First-principles data

crystal & space group & system & experiment & functional & remark & onset of the high-absorption region (α ≥ 10/μm) [eV] & spectral reflectance at 589 nm [%] & optical constant n at 589 nm & extinction coefficient k at 589 nm & optical constant n at 193 nm & extinction coefficient k at 193 nm \\
\hline
AgO$_7$S$_2$Ta & Cmcm, #63 & - & - & GW (G0W0 from PBE) & - & 5.867 & 9.671 & 1.903 & 0.000 & 2.413 & 0.315 \\
Hf2TeSeH2Br2 & Pm & - & - & DD-RSH-CAM & - & 2.889 & 24.64 & 2.971 & 0.000 & 2.266 & 2.036 \\
AuZnI3 & C2/m & on the lattice of InZnI3 & - & HSEsol & doubtful: a control may not isolate what it is meant to, or may not be quite as described & 3.424 & 14.44 & 2.226 & 0.000 & 2.090 & 1.270 \\
CsAu2PO4 & I-42m & - & - & DFT-r2SCAN & - & 2.607 & 15.70 & 2.291 & 0.199 & 2.118 & 0.794 \\
Ge2TeS3 & C2 & +1% uniaxial strain along [010] & - & HSEsol & - & 3.108 & 21.01 & 2.692 & 0.000 & 2.026 & 1.846 \\
Ag$_2$Rb$_2$Se$_4$Zr & C222, #21 & - & - & PBE0 & - & 4.095 & 14.83 & 2.253 & 0.000 & 1.926 & 1.273 \\
Ba$_2$GeO$_6$Ti & P4/mmm, #123 & on the lattice of Ba2ZrGeO6 & - & HSE12s & - & 4.260 & 14.79 & 2.249 & 0.000 & 1.727 & 0.770 \\
AgAlO2 & P63/mmc & -1.2% biaxial strain in the (11-20) plane & - & DFT-PBEsol & - & 2.833 & 21.59 & 2.736 & 0.000 & 0.896 & 0.921 \\
hexagonal WSi2 & P6222 & +2% uniaxial strain along [0001] & unstrained WSi2 (C11b, I4/mmm): refractive index 1.073 (single crystal, at 193.7 nm, along c, reflectivity and ellipsometry) & SCAN & - & 1.456 & 55.15 & 6.164 & 1.911 & 2.523 & 3.571 \\
KIF$_6$ (potassium hexafluoroiodate) & R$\bar{3}$m, #166 & - & - & DFT-r2SCAN & - & 4.162 & 6.747 & 1.702 & 0.000 & 1.593 & 0.000 \\
Cd$_2$Mg$_6$Se$_9$Te$_3$Zn$_4$ & Pm, #6 & - & - & DFT-PBEsol & - & 2.716 & 23.46 & 2.863 & 0.200 & 1.996 & 2.037 \\
AlAs$_6$Ga$_4$In & Pmm2, #25 & on the lattice of InGa4AlP6 & - & DFT-HSE06 & - & 3.111 & 27.81 & 3.231 & 0.004 & 1.946 & 2.943 \\
Ca$_3$Cu$_2$Mg$_2$P$_4$ & P$\bar{3}$m1, #164 & - & - & evGW0@r2SCAN & - & 2.503 & 32.44 & 3.643 & 0.121 & 1.822 & 2.279 \\
LuNbO$_4$ (lutetium niobate) & I4$_1$/amd, #141 & - & - & DD-PBE0 & - & 7.173 & 10.23 & 1.940 & 0.000 & 2.393 & 0.000 \\
CaSnO$_3$ (calcium tin oxide) & P4/mbm, #127 & on the lattice of CaZrO3 & - & DFT-PBEsol & - & 3.401 & 16.08 & 2.336 & 0.071 & 2.300 & 1.156 \\
In$_4$S$_2$Se$_3$Te & Pm, #6 & - & - & r2SCAN+D3(BJ) & - & 2.215 & 29.98 & 3.368 & 0.401 & 1.974 & 1.912 \\